Computed values

According to r²SCAN+SOC, the point defect Sn_Ga in Hf2Cu2Ga (#127) (1 in every 6 substituted) (remark: doubtful: it includes the strain energy of another functional's geometry) has a substitution energy of -0.03 eV. According to MACE-MPA-0 (machine-learned potential), the point defect Mn_Si in Mn5Si3-type Zr5Si3 (1 in every 12 substituted) has a substitution energy of 2.73 eV. According to r²SCAN+rVV10, the point defect Sb_Co in fluorite-type CoSi2 (#225) (1 in every 8 substituted) has a substitution energy of 4.24 eV. According to PBEsol, the point defect Ge_Al (next to 1 Ni and 7 Ru) in Ru6NiAl7 (#148) (1 in every 14 substituted) has a substitution energy of 0.30 eV. At the LDA level, the point defect Ru_Ni in B2 NiAl (#221) (1 in every 16 substituted) (remark: doubtful: it includes the strain energy of another functional's geometry) shows a substitution energy of 0.12 eV. According to OFR2, the point defect Zn_Al in IrAl2O6 (#136) (1 in every 8 substituted) (remark: doubtful: it includes the strain energy of another functional's geometry) has a substitution energy of 5.41 eV. According to optB88-vdW, the point defect Cr_Co in TaCo2 (#227) (1 in every 16 substituted) (remark: doubtful: it includes the strain energy of another functional's geometry) has a substitution energy of 0.17 eV. At the LDA level, the point defect Ga_Te in TeSe2 (#5) (1 in every 8 substituted) (remark: doubtful: it includes the strain energy of another functional's geometry) shows a substitution energy of -0.70 eV. According to PBEsol, the point defect Al_Zn in BaPtZn (#194) (1 in every 12 substituted) has a substitution energy of -0.25 eV. At the LDA level, the point defect Mn_Ir in Ca2IrRh3 (#166) (1 in every 4 substituted) (remark: doubtful: it includes the strain energy of another functional's geometry) shows a substitution energy of 0.81 eV. According to r2SCAN, Rb substituting for Ba in BaPdAlSi2 (I-4m2) (1 in 5) has a substitution energy of 2.12 eV. At the r2SCAN level, the point defect As_Nb in A15 Nb3Sn (1 in every 24 substituted) shows a substitution energy of 0.11 eV. According to PET-OMat-S+D3(BJ) (machine-learned potential), the point defect Sn_As in Ba2ScAsO6 (#225) (1 in every 4 substituted) has a substitution energy of -0.02 eV. According to LDA, the point defect I_Se (site 1 of 3) in Rb2Sb2SSe3 (#1) (1 in every 12 substituted) (remark: doubtful: it includes the strain energy of another functional's geometry) has a substitution energy of -0.21 eV. At the r²SCAN+rVV10 level, the point defect Nb_Hf in HfTiNiSi2 (#119) (1 in every 5 substituted) shows a substitution energy of 0.85 eV. At the SCAN+rVV10 level, Pt substituting for Ir in SrLaIr2Ga2 (P-3m1) (1 in 8) (remark: doubtful: it includes the strain energy of another functional's geometry) shows a substitution energy of -1.19 eV.